Compound  System  Method  Remark  Band composition (share of the assigned motion) [%]
hydroxylated m-HfO2(-111) (2.3 terminal OH and 2.3 μ-OH per nm²)  band of the bend of OH bonded to two Hf (mixed with the Si-O stretch of O bonded to Hf and Si; the higher in wavenumber of 2 such; one mode per cell) at the reacting site after the step O-H* + SiMe3Cl → O-SiMe3* + HCl, 1.3 nm² cell  r2SCAN+rVV10  the product may have lower forms  69
SiO2(101) (α-cristobalite, 4.9 single silanols/nm²)  band of the bend of OH bonded to Si (mixed with the Si-O stretch of OH bonded to Si; one mode per cell) at the reacting site before the step O-HfBr3* + H2S → O-HfBr2(SH)* + HBr (earlier: HfBr4 binds at O-H and loses Br as HBr), 1.6 nm² cell  r2SCAN+rVV10  -  67